{"compound": "YBiP2O8", "space_group": "I-4m2", "system": "pair: Bi Y", "method": "a learned potential", "height of the lowest other order in the smallest cells, or in any if it lies clearly below the crystal, by a learned potential, in cells that it relaxed and DFT didn't [meV per atom]": -5}